Relaxed structures from a DFT study of the etch step (*Si)2(*SiCl)SiCl + HCl(g) → (*Si)(*SiCl)SiCl2 + *SiH (HCl breaking the Si-Si back bond; doped with P; P in place of a subsurface Si, two bonds from the site) on Si(100)-(2×1), with one Cl on each dimer atom

They can include metastable forms, forms that only their symmetry keeps from distorting, and reference structures, such as a clean host or a free molecule. Many lattices were held, and may come from another functional. Learned potentials proposed many of the starting structures, and made any amorphous part.

A slab (9 Cl, 17 H, 1 P and 55 Si atoms, net moment 1 μB), relaxed in r2SCAN+rVV10 with the first 32 atoms held:
82
Lattice="10.8715 0 0 0 10.8715 0 0 0 27.5" pbc="T T F"
H 0.805 0.805 6.004
H 6.24 0.804 6
H 1.913 1.913 6.004
H 7.35 1.914 6
H 3.523 3.523 6.004
H 8.958 3.522 6
H 4.63 4.63 6.004
H 10.068 4.632 6
H 0.804 6.24 6
H 6.241 6.241 6.004
H 1.914 7.35 6
H 7.348 7.348 6.004
H 3.522 8.958 6
H 8.959 8.959 6.004
H 4.632 10.068 6
H 10.066 10.066 6.004
Si 0 0 6.927
Si 5.436 0 6.927
Si 2.718 2.718 6.927
Si 8.154 2.718 6.927
Si 0 5.436 6.927
Si 5.436 5.436 6.927
Si 2.718 8.154 6.927
Si 8.154 8.154 6.927
Si 4.077 1.359 8.286
Si 9.513 1.359 8.286
Si 1.359 4.077 8.286
Si 6.795 4.077 8.286
Si 4.077 6.795 8.286
Si 9.513 6.795 8.286
Si 1.359 9.513 8.286
Si 6.795 9.513 8.286
Si 8.131 0.02 9.63
Si 5.453 2.702 9.647
Si 10.855 2.738 9.627
Si 8.177 5.409 9.638
Si 2.702 5.471 9.643
Si 0.03 8.129 9.648
Si 5.401 8.169 9.642
Si 2.737 10.85 9.653
Si 1.352 1.381 10.932
Si 4.114 4.136 10.938
Si 6.76 6.756 10.914
Si 9.507 9.515 10.911
Si 9.535 4.077 11.049
Si 6.781 1.342 11.057
Si 1.386 6.803 11.089
Si 4.056 9.484 11.087
Si 2.757 2.731 12.222
P 5.367 5.529 12.249
Si 8.109 8.162 12.212
Si 10.853 0.015 12.256
Si 8.144 2.731 12.4
Si 0.013 5.444 12.44
Si 5.412 10.852 12.449
Si 2.706 8.157 12.534
Si 6.69 4.196 13.545
Si 9.449 6.892 13.643
Si 9.54 1.329 13.698
Si 3.987 1.406 13.688
Si 6.831 9.444 13.705
Si 1.265 9.603 13.768
Si 1.111 4.356 14.254
Si 3.853 7.007 14.317
Si 4.998 3.175 14.812
Si 7.683 5.908 14.819
Si 2.179 0.568 14.941
Si 10.293 8.687 14.923
Si 8.609 10.405 14.892
Si 0.432 2.22 14.98
Si 3.293 4.819 15.035
Si 6.033 7.637 14.993
H 0.443 5.175 15.338
Cl 2.8 7.991 15.889
Cl 5.725 2.627 16.649
Cl 8.231 5.213 16.671
Cl 8.117 0.032 16.82
Cl 2.724 0.284 16.901
Cl 10.535 8.198 16.904
Cl 10.76 2.446 16.955
Cl 5.975 8.089 17
Cl 3.021 4.859 17.085

A slab (9 Cl, 17 H, 1 P and 55 Si atoms, net moment 1 μB), relaxed in r2SCAN+rVV10 with the first 32 atoms held:
82
Lattice="10.8715 0 0 0 10.8715 0 0 0 27.5" pbc="T T F"
H 0.805 0.805 6.004
H 6.24 0.804 6
H 1.913 1.913 6.004
H 7.35 1.914 6
H 3.523 3.523 6.004
H 8.958 3.522 6
H 4.63 4.63 6.004
H 10.068 4.632 6
H 0.804 6.24 6
H 6.241 6.241 6.004
H 1.914 7.35 6
H 7.348 7.348 6.004
H 3.522 8.958 6
H 8.959 8.959 6.004
H 4.632 10.068 6
H 10.066 10.066 6.004
Si 0 0 6.927
Si 5.436 0 6.927
Si 2.718 2.718 6.927
Si 8.154 2.718 6.927
Si 0 5.436 6.927
Si 5.436 5.436 6.927
Si 2.718 8.154 6.927
Si 8.154 8.154 6.927
Si 4.077 1.359 8.286
Si 9.513 1.359 8.286
Si 1.359 4.077 8.286
Si 6.795 4.077 8.286
Si 4.077 6.795 8.286
Si 9.513 6.795 8.286
Si 1.359 9.513 8.286
Si 6.795 9.513 8.286
Si 8.133 0.016 9.635
Si 5.458 2.705 9.64
Si 10.865 2.732 9.624
Si 8.15 5.423 9.626
Si 2.71 5.465 9.649
Si 0.033 8.131 9.645
Si 2.746 10.836 9.648
Si 5.405 8.166 9.654
Si 1.374 1.365 10.915
Si 4.13 4.127 10.94
Si 6.757 6.761 10.946
Si 9.514 9.51 10.914
Si 9.509 4.083 11.001
Si 6.777 1.344 11.053
Si 1.388 6.809 11.085
Si 4.066 9.486 11.101
Si 10.87 0.013 12.242
Si 2.737 2.751 12.219
Si 8.127 8.165 12.23
P 5.363 5.515 12.282
Si 8.153 2.735 12.376
Si 10.816 5.471 12.382
Si 5.408 0.007 12.466
Si 2.712 8.153 12.549
Si 6.726 4.196 13.548
Si 1.217 3.915 13.551
Si 9.531 1.314 13.667
Si 3.977 1.438 13.715
Si 9.457 6.89 13.683
Si 6.865 9.49 13.708
Si 1.277 9.613 13.767
Si 3.923 7.103 14.373
H 2.261 4.703 14.483
Si 7.673 5.923 14.834
Si 0.407 2.219 14.9
Si 5.109 3.138 14.859
Si 10.322 8.688 14.923
Si 8.651 10.408 14.893
Si 2.158 0.583 14.951
Si 6.091 7.705 14.998
Si 3.74 4.97 15.289
Cl 2.849 8.052 15.941
Cl 5.859 2.435 16.635
Cl 8.147 5.257 16.717
Cl 8.288 0.053 16.847
Cl 10.797 2.844 16.794
Cl 2.632 0.35 16.937
Cl 10.57 8.182 16.9
Cl 6.048 8.171 17.005
Cl 3.015 4.872 17.194

A slab (9 Cl, 17 H, 1 P and 55 Si atoms, net moment 1 μB), relaxed in r2SCAN+rVV10 with the first 32 atoms held:
82
Lattice="10.8715 0 0 0 10.8715 0 0 0 27.5" pbc="T T F"
H 0.805 0.805 6.004
H 6.24 0.804 6
H 1.913 1.913 6.004
H 7.35 1.914 6
H 3.523 3.523 6.004
H 8.958 3.522 6
H 4.63 4.63 6.004
H 10.068 4.632 6
H 0.804 6.24 6
H 6.241 6.241 6.004
H 1.914 7.35 6
H 7.348 7.348 6.004
H 3.522 8.958 6
H 8.959 8.959 6.004
H 4.632 10.068 6
H 10.066 10.066 6.004
Si 0 0 6.927
Si 5.436 0 6.927
Si 2.718 2.718 6.927
Si 8.154 2.718 6.927
Si 0 5.436 6.927
Si 5.436 5.436 6.927
Si 2.718 8.154 6.927
Si 8.154 8.154 6.927
Si 4.077 1.359 8.286
Si 9.513 1.359 8.286
Si 1.359 4.077 8.286
Si 6.795 4.077 8.286
Si 4.077 6.795 8.286
Si 9.513 6.795 8.286
Si 1.359 9.513 8.286
Si 6.795 9.513 8.286
Si 8.141 0.011 9.633
Si 5.46 2.703 9.639
Si 10.852 2.746 9.632
Si 8.183 5.403 9.642
Si 2.688 5.47 9.642
Si 0.02 8.125 9.634
Si 5.411 8.168 9.638
Si 2.731 10.86 9.634
Si 1.357 1.377 10.904
Si 4.054 4.073 10.91
Si 6.816 6.801 10.911
Si 9.512 9.492 10.906
Si 6.807 1.365 11.031
Si 4.064 9.503 11.033
Si 9.543 4.097 11.065
Si 1.331 6.776 11.068
P 5.435 5.436 12.151
Si 0.002 10.869 12.198
Si 2.686 2.745 12.251
Si 8.184 8.125 12.255
Si 8.166 2.74 12.399
Si 2.708 8.131 12.408
Si 5.437 10.868 12.379
Si 10.87 5.439 12.525
Si 4.018 1.395 13.615
Si 6.722 4.177 13.597
Si 4.153 6.694 13.609
Si 6.854 9.474 13.624
Si 9.572 1.304 13.658
Si 1.293 9.561 13.665
Si 1.422 4.016 13.803
Si 9.457 6.867 13.809
Si 2.27 0.453 14.847
Si 4.972 3.158 14.784
Si 5.91 7.704 14.797
Si 0.536 2.109 14.875
Si 3.326 4.878 14.88
Si 7.558 5.983 14.873
Si 10.344 8.76 14.913
Si 8.606 10.413 14.85
Cl 0.022 5.578 16.566
Cl 5.562 2.596 16.669
Cl 5.319 8.247 16.688
Cl 2.831 0.012 16.776
Cl 8.044 0.01 16.773
H 10.768 4.3 16.78
Cl 7.629 5.406 16.845
Cl 0.032 2.254 16.905
Cl 3.272 5.4 16.865
Cl 10.849 8.652 16.909

A slab (9 Cl, 17 H, 1 P and 55 Si atoms, net moment 1 μB), relaxed in r2SCAN+rVV10 with the first 32 atoms held:
82
Lattice="10.8715 0 0 0 10.8715 0 0 0 27.5" pbc="T T F"
H 0.805 0.805 6.004
H 6.24 0.804 6
H 1.913 1.913 6.004
H 7.35 1.914 6
H 3.523 3.523 6.004
H 8.958 3.522 6
H 4.63 4.63 6.004
H 10.068 4.632 6
H 0.804 6.24 6
H 6.241 6.241 6.004
H 1.914 7.35 6
H 7.348 7.348 6.004
H 3.522 8.958 6
H 8.959 8.959 6.004
H 4.632 10.068 6
H 10.066 10.066 6.004
Si 0 0 6.927
Si 5.436 0 6.927
Si 2.718 2.718 6.927
Si 8.154 2.718 6.927
Si 0 5.436 6.927
Si 5.436 5.436 6.927
Si 2.718 8.154 6.927
Si 8.154 8.154 6.927
Si 4.077 1.359 8.286
Si 9.513 1.359 8.286
Si 1.359 4.077 8.286
Si 6.795 4.077 8.286
Si 4.077 6.795 8.286
Si 9.513 6.795 8.286
Si 1.359 9.513 8.286
Si 6.795 9.513 8.286
Si 8.14 0.013 9.631
Si 5.464 2.703 9.642
Si 10.858 2.732 9.631
Si 8.17 5.406 9.644
Si 2.699 5.475 9.641
Si 0.027 8.134 9.637
Si 5.396 8.173 9.641
Si 2.736 10.846 9.639
Si 1.357 1.351 10.91
Si 4.07 4.085 10.915
Si 6.783 6.798 10.914
Si 9.524 9.516 10.905
Si 6.788 1.34 11.04
Si 9.538 4.084 11.04
Si 1.377 6.816 11.068
Si 4.056 9.492 11.066
Si 2.714 2.721 12.218
P 5.408 5.462 12.206
Si 8.153 8.155 12.207
Si 0.012 10.859 12.247
Si 8.158 2.719 12.374
Si 0.029 5.447 12.431
Si 5.419 10.851 12.423
Si 2.718 8.153 12.507
Si 6.722 4.15 13.571
Si 9.484 6.878 13.649
Si 9.561 1.319 13.661
Si 3.994 1.389 13.655
Si 1.427 4.019 13.689
Si 6.862 9.461 13.666
Si 4.15 6.7 13.776
Si 1.289 9.591 13.791
Si 4.987 3.154 14.793
Si 7.717 5.892 14.79
Si 6.067 7.607 14.844
Si 2.188 0.583 14.928
Si 0.461 2.25 14.874
Si 3.271 4.801 14.91
Si 10.284 8.691 14.911
Si 8.624 10.421 14.867
Cl 2.645 8.081 16.256
Cl 5.669 2.661 16.667
Cl 8.175 5.257 16.69
H 3.876 8.162 16.691
Cl 8.123 0.054 16.798
Cl 10.793 2.748 16.796
Cl 2.714 0.427 16.916
Cl 2.904 4.933 16.931
Cl 5.873 8.021 16.894
Cl 10.42 8.168 16.902

A slab (9 Cl, 17 H, 1 P and 55 Si atoms, net moment 1 μB), relaxed in r2SCAN+rVV10 with the first 32 atoms held:
82
Lattice="10.8715 0 0 0 10.8715 0 0 0 27.5" pbc="T T F"
H 0.805 0.805 6.004
H 6.24 0.804 6
H 1.913 1.913 6.004
H 7.35 1.914 6
H 3.523 3.523 6.004
H 8.958 3.522 6
H 4.63 4.63 6.004
H 10.068 4.632 6
H 0.804 6.24 6
H 6.241 6.241 6.004
H 1.914 7.35 6
H 7.348 7.348 6.004
H 3.522 8.958 6
H 8.959 8.959 6.004
H 4.632 10.068 6
H 10.066 10.066 6.004
Si 0 0 6.927
Si 5.436 0 6.927
Si 2.718 2.718 6.927
Si 8.154 2.718 6.927
Si 0 5.436 6.927
Si 5.436 5.436 6.927
Si 2.718 8.154 6.927
Si 8.154 8.154 6.927
Si 4.077 1.359 8.286
Si 9.513 1.359 8.286
Si 1.359 4.077 8.286
Si 6.795 4.077 8.286
Si 4.077 6.795 8.286
Si 9.513 6.795 8.286
Si 1.359 9.513 8.286
Si 6.795 9.513 8.286
Si 8.135 0.019 9.634
Si 5.469 2.697 9.64
Si 10.853 2.737 9.634
Si 8.174 5.403 9.64
Si 2.697 5.469 9.64
Si 0.018 8.135 9.633
Si 5.402 8.175 9.64
Si 2.736 10.853 9.634
Si 1.357 1.357 10.904
Si 4.069 4.069 10.905
Si 6.802 6.802 10.904
Si 9.514 9.514 10.903
Si 6.797 1.354 11.052
Si 9.518 4.075 11.053
Si 1.352 6.798 11.052
Si 4.073 9.519 11.053
Si 0 0 12.225
Si 2.715 2.715 12.223
P 5.436 5.436 12.164
Si 8.157 8.156 12.223
Si 5.435 0.001 12.44
Si 8.152 2.72 12.426
Si -0.001 5.437 12.441
Si 2.718 8.154 12.425
Si 6.705 4.167 13.623
Si 4.166 6.707 13.619
Si 9.572 1.298 13.698
Si 4.002 1.409 13.683
Si 1.408 4.003 13.68
Si 9.462 6.87 13.684
Si 6.869 9.463 13.68
Si 1.296 9.573 13.7
Si 4.915 3.223 14.837
Si 3.221 4.918 14.831
Si 7.648 5.957 14.837
Si 5.953 7.651 14.836
Si 2.21 0.501 14.899
Si 0.502 2.209 14.897
Si 10.367 8.663 14.902
Si 8.659 10.371 14.899
Cl 2.756 5.521 16.743
Cl 5.357 8.111 16.749
Cl 2.723 0.018 16.832
Cl 0.022 2.72 16.833
Cl 5.501 2.77 16.755
Cl 8.102 5.37 16.755
Cl 10.851 8.159 16.837
Cl 8.142 10.853 16.833
Cl 2.717 8.105 19.412
H 3.513 7.123 19.612

A slab (9 Cl, 17 H, 1 P and 55 Si atoms, net moment 1 μB), relaxed in r2SCAN+rVV10 with the first 32 atoms held:
82
Lattice="10.8715 0 0 0 10.8715 0 0 0 27.5" pbc="T T F"
H 0.805 0.805 6.004
H 6.24 0.804 6
H 1.913 1.913 6.004
H 7.35 1.914 6
H 3.523 3.523 6.004
H 8.958 3.522 6
H 4.63 4.63 6.004
H 10.068 4.632 6
H 0.804 6.24 6
H 6.241 6.241 6.004
H 1.914 7.35 6
H 7.348 7.348 6.004
H 3.522 8.958 6
H 8.959 8.959 6.004
H 4.632 10.068 6
H 10.066 10.066 6.004
Si 0 0 6.927
Si 5.436 0 6.927
Si 2.718 2.718 6.927
Si 8.154 2.718 6.927
Si 0 5.436 6.927
Si 5.436 5.436 6.927
Si 2.718 8.154 6.927
Si 8.154 8.154 6.927
Si 4.077 1.359 8.286
Si 9.513 1.359 8.286
Si 1.359 4.077 8.286
Si 6.795 4.077 8.286
Si 4.077 6.795 8.286
Si 9.513 6.795 8.286
Si 1.359 9.513 8.286
Si 6.795 9.513 8.286
Si 8.133 0.028 9.634
Si 5.465 2.712 9.643
Si 10.847 2.736 9.623
Si 8.146 5.416 9.636
Si 2.703 5.47 9.643
Si 0.038 8.133 9.631
Si 5.402 8.171 9.647
Si 2.751 10.822 9.635
Si 1.353 1.332 10.86
Si 4.075 4.085 10.923
Si 6.782 6.805 10.937
Si 9.534 9.522 10.876
Si 9.482 4.071 11.014
Si 6.793 1.372 11.053
Si 1.372 6.799 11.065
Si 4.081 9.488 11.089
Si 2.696 2.686 12.16
P 5.418 5.447 12.249
Si 8.179 8.18 12.189
Si 0.016 10.868 12.212
Si 5.436 0.023 12.439
Si 8.147 2.738 12.435
Si 10.818 5.441 12.37
Si 2.746 8.105 12.507
Si 1.33 3.964 13.532
Si 9.47 6.891 13.645
Si 6.948 9.534 13.631
Si 9.606 1.325 13.676
Si 3.973 1.436 13.654
Si 6.724 4.193 13.679
Si 1.323 9.583 13.698
Si 4.25 6.734 13.808
H 2.408 4.864 14.055
Si 2.206 0.528 14.899
Si 0.514 2.236 14.895
Si 4.995 3.12 14.897
Si 7.704 6.009 14.88
Si 6.062 7.798 14.861
Si 10.4 8.664 14.87
Si 8.73 10.392 14.889
Si 3.862 5.123 15.586
Cl 5.889 2.205 16.512
Cl 2.068 5.331 16.574
Cl 5.359 8.671 16.596
Cl 8.451 5.356 16.682
Cl 10.83 2.643 16.83
Cl 0.003 8.197 16.817
Cl 2.669 0.118 16.86
Cl 8.335 10.759 16.872
Cl 5.158 5.492 17.163

A slab (9 Cl, 17 H, 1 P and 55 Si atoms, net moment 1 μB), relaxed in r2SCAN+rVV10 with the first 32 atoms held:
82
Lattice="10.8715 0 0 0 10.8715 0 0 0 27.5" pbc="T T F"
H 0.805 0.805 6.004
H 6.24 0.804 6
H 1.913 1.913 6.004
H 7.35 1.914 6
H 3.523 3.523 6.004
H 8.958 3.522 6
H 4.63 4.63 6.004
H 10.068 4.632 6
H 0.804 6.24 6
H 6.241 6.241 6.004
H 7.348 7.348 6.004
H 1.914 7.35 6
H 3.522 8.958 6
H 8.959 8.959 6.004
H 4.632 10.068 6
H 10.066 10.066 6.004
Si 0 0 6.927
Si 5.436 0 6.927
Si 2.718 2.718 6.927
Si 8.154 2.718 6.927
Si 0 5.436 6.927
Si 5.436 5.436 6.927
Si 2.718 8.154 6.927
Si 8.154 8.154 6.927
Si 4.077 1.359 8.286
Si 9.513 1.359 8.286
Si 1.359 4.077 8.286
Si 6.795 4.077 8.286
Si 4.077 6.795 8.286
Si 9.513 6.795 8.286
Si 1.359 9.513 8.286
Si 6.795 9.513 8.286
Si 2.722 0.01 9.631
Si 8.128 0.019 9.634
Si 5.453 2.7 9.644
Si 10.857 2.737 9.644
Si 8.207 5.388 9.639
Si 2.698 5.46 9.644
Si 0.023 8.114 9.631
Si 5.402 8.183 9.63
Si 1.36 1.381 10.939
Si 4.053 4.061 10.932
Si 6.831 6.808 10.856
Si 9.51 9.496 10.878
Si 4.074 9.553 11.02
Si 6.779 1.354 11.054
Si 9.547 4.068 11.091
Si 1.349 6.775 11.068
P 5.478 5.464 12.101
Si 8.162 8.142 12.208
Si 10.849 10.852 12.197
Si 2.703 2.73 12.312
Si 8.126 2.718 12.427
Si 2.706 8.203 12.364
Si 5.413 0.006 12.453
Si 0.046 5.406 12.528
Si 4.216 6.794 13.474
Si 6.676 4.195 13.602
Si 9.499 1.222 13.654
Si 3.98 1.394 13.747
Si 9.452 6.847 13.679
Si 6.839 9.426 13.654
Si 1.274 9.565 13.672
Si 1.393 3.922 13.867
H 3.385 5.627 13.909
Si 7.632 5.955 14.842
Si 5.938 7.636 14.845
Si 2.158 0.449 14.941
Si 0.357 2.098 14.922
Si 4.998 3.171 14.903
Si 10.357 8.636 14.877
Si 8.625 10.304 14.892
Si 3.001 4.32 15.605
Cl 6.046 2.473 16.536
Cl 2.856 6.193 16.457
Cl 10.381 2.607 16.734
Cl 8.051 5.433 16.783
Cl 10.793 8.14 16.825
Cl 5.474 8.193 16.764
Cl 2.68 10.604 16.8
Cl 8.182 10.661 16.867
Cl 2.681 3.117 17.257
